[MACE-MPA-0 (machine-learned potential)] tetragonal Sc₅RhPd₄ (P4/mmm): volume = 17.9 Å³ per atom